{"compound": "BaV3Au", "space_group": "P4/nmm", "method": "r²SCAN", "net spin moment [μB/atom]": 0.00}
{"compound": "Zn2TeS", "space_group": "#29", "method": "r2SCAN+rVV10", "net spin moment [μB/atom]": 0.00}
{"compound": "BaNi2Cl6", "space_group": "#2", "method": "r2SCAN+U", "remark": "the magnetic order is undecided", "net spin moment [μB/atom]": 0.33}
{"compound": "RhNb2O7", "space_group": "#62", "method": "r2SCAN+rVV10", "net spin moment [μB/atom]": 0.00}
{"compound": "V6IrSi", "space_group": "#200", "method": "r²SCAN", "net spin moment [μB/atom]": 0.00}
{"compound": "ThFe2As2", "space_group": "#139", "method": "r²SCAN", "net spin moment [μB/atom]": 0.00}
{"compound": "Ba3VO5", "space_group": "#140", "method": "r2SCAN+U", "remark": "the magnetic order is undecided", "net spin moment [μB/atom]": 0.00}
{"compound": "NiCoTe3", "space_group": "#36", "method": "r2SCAN+rVV10", "remark": "the magnetic order is undecided", "net spin moment [μB/atom]": 0.21}